Within r²SCAN+rVV10, for the best-conducting or the mean polarisation, Ag5BrF4 (R-3m) is found to have a photon energy at which the interband ε_2 reaches 1 for the best-conducting or the mean polarization of 1.78 eV. Within r²SCAN, for the best-conducting or the mean polarisation, RhTe2 (Fm-3m) is found to have a photon energy at which the interband ε_2 reaches 1 for the best-conducting or the mean polarization of 0.63 eV and a lowest plasmon energy (best-conducting or mean polarization) of 7.45 eV. YKI3 (P63/m) was studied in r²SCAN+rVV10, for the best-conducting or the mean polarisation, where its photon energy at which the interband ε_2 reaches 1 for the best-conducting or the mean polarization equals 4.65 eV and its lowest plasmon energy (best-conducting or mean polarization) equals 1.68 eV. ZnBaAsP (P4/nmm) was studied in r²SCAN+rVV10, for the best-conducting or the mean polarisation, where its photon energy at which the interband ε_2 reaches 1 for the best-conducting or the mean polarization equals 0.40 eV and its lowest plasmon energy (best-conducting or mean polarization) equals 12.59 eV.